Computed values

WC predicts that SnB2O3F2 in P31m has a direction-averaged hole mass mh (harmonic mean) of 1.497 m_0.
GGA-PBEsol gives the indium chromium gallium fluoride InCrGaF6 in C2 (remark: doubtful) a direction-averaged hole mass mh (harmonic mean) of 8.094 m_0.
mBEEF gives NaCuHgSiS4 in I-4 a direction-averaged hole mass mh (harmonic mean) of 2.038 m_0.
r²SCAN gives double perovskite La2ZnPtO6 a direction-averaged hole mass mh (harmonic mean) of 1.876 m_0.